First-principles data

gaseous SnCl2(NH3), name: amminedichlorotin / ωB97M-V without VV10//ωB97X-D3(BJ) (remark: not checked against measurements) / rotationally averaged electronic polarisability in the static limit: 12.6 Å3
gaseous SiF3(NH2), name: aminotrifluorosilane / ωB97M-V without VV10//ωB97X-D3(BJ) (remark: not checked against measurements) / rotationally averaged electronic polarisability in the static limit: 4.69 Å3
gaseous HfCl3(NSi2H6), name: trichloro(disilylamido)hafnium / ωB97M-V without VV10//ωB97X-D3(BJ) (remark: not checked against measurements) / rotationally averaged electronic polarisability in the static limit: 20.5 Å3
gaseous RuF2Cl, name: chlorodifluororuthenium / ωB97M-V without VV10//ωB97X-D3(BJ) (remark: not checked against measurements) / rotationally averaged electronic polarisability in the static limit: 8.29 Å3